Simulation summary

We ran optB86b-vdW on Ir3RuRh6Ni2Al12 (space group Fmm2, #42) and found that its D(E) averaged from about 0.4 eV below to about 0.4 eV above EF is 0.335 states/eV per atom.
We ran PBEsol+SOC on a substitutional Al impurity at the Pb site in magnesium plumbide (space group Fm-3m, #225) (25% Al doping) and found that its D(E) averaged from about 0.4 eV below to about 0.4 eV above EF is 0.264 states/eV per atom.
We ran revTPSS on a neutral Ge-on-Si antisite (next to 1 Ge, 4 Si and 5 W) in W2GeSi3 (space group P2/m, #10) (cell size N_atoms = 24) and found that its D(E) averaged from about 0.4 eV below to about 0.4 eV above EF is 0.153 states/eV per atom.
When a neutral Mo-on-Si antisite (site 3 of 5) in W2MoGeSi5 (space group I4mm, #107) (cell size N_atoms = 36) is calculated with r²SCAN, the D(E) averaged from about 0.4 eV below to about 0.4 eV above EF is 0.253 states/eV per atom.
When HfNb2CN2 (space group C2/m) is calculated with r²SCAN, the D(E) averaged from about 0.4 eV below to about 0.4 eV above EF is 0.353 states/eV per atom.
We ran revPBE on Ti2WMoAl12 (space group I4/mmm, #139) and found that its D(E) averaged from about 0.4 eV below to about 0.4 eV above EF is 0.334 states/eV per atom.
When a neutral vacancy on the Ni sublattice in cubic nickel diarsenide (cell size N_atoms = 24) is calculated with PBEsol, the D(E) averaged from about 0.4 eV below to about 0.4 eV above EF is 0.430 states/eV per atom.
We ran LDA on copper (space group I4/mmm, #139) (at a (001) biaxial strain of -0.8%) and found that its D(E) averaged from about 0.4 eV below to about 0.4 eV above EF is 0.292 states/eV per atom.
When a neutral vacancy on the N sublattice (site 3 of 3) in Hf4ZrN5 (space group R-3m, #166) (cell size N_atoms = 30) is calculated with PBE, the D(E) averaged from about 0.4 eV below to about 0.4 eV above EF is 0.324 states/eV per atom.
We ran PBEsol on Ga substituting for Co in RuCo2NiSi8 (space group P4/mmm) (1 in 4) and found that its D(E) averaged from about 0.4 eV below to about 0.4 eV above EF is 0.274 states/eV per atom.
We ran r2SCAN+rVV10 on WMoSe2Te2 (space group Pm) (remark: doubtful: the average over energy may be far from the value at the Fermi level itself, and can even change the other way) and found that its D(E) averaged from about 0.4 eV below to about 0.4 eV above EF is 0.250 states/eV per atom.
When TaNbC2 (space group C2/m) is calculated with PBE, the D(E) averaged from about 0.4 eV below to about 0.4 eV above EF is 0.332 states/eV per atom.